{"formula": "Cd2 Hg1 Se1 Te2", "sg": "I-4m2", "xc": "Stillinger-Weber (force field)", "G_H [GPa]": 20.48, "Young's modulus (Voigt–Reuss–Hill average) [GPa]": 53.46, "ν_VRH": 0.305, "polycrystalline longitudinal elastic wave velocity v_l [km/s]": 3.320, "transverse elastic wave velocity in the polycrystal [km/s]": 1.757, "θ_D^el [K]": 184.8}
{"formula": "copper aluminium ditelluride", "sg": "P3m1", "xc": "PET-OMat-S (machine-learned potential)", "G_H [GPa]": 18.90, "Young's modulus (Voigt–Reuss–Hill average) [GPa]": 49.94, "elastic stiffness c11 [GPa]": 74.83, "elastic stiffness c12 [GPa]": 42.19, "elastic stiffness c13 [GPa]": 22.85, "elastic stiffness c33 [GPa]": 92.82}
{"formula": "Sc4Ti2Zn7", "sg": "R3m", "xc": "MACE-MPA-0 (machine-learned potential)", "G_H [GPa]": 36.15, "Young's modulus (Voigt–Reuss–Hill average) [GPa]": 93.96, "ω_max(Γ) of the simulation cell [cm^-1]": 197.8, "energy of mixing ΔE_mix (reference states: Sc6Zn7 and Ti6Zn7, both in space group R-3m) [meV per atom]": 41.41, "ν_VRH": 0.300, "polycrystalline longitudinal elastic wave velocity v_l [km/s]": 4.834}
{"formula": "Ga1 In3 P2 Sb2", "sg": "Amm2", "xc": "r2SCAN meta-GGA", "G_H [GPa]": 29.23, "Young's modulus (Voigt–Reuss–Hill average) [GPa]": 74.67, "ν_VRH": 0.278, "empirical Vickers hardness estimate [GPa]": 4.413, "polycrystalline longitudinal elastic wave velocity v_l [km/s]": 4.273, "transverse elastic wave velocity in the polycrystal [km/s]": 2.372}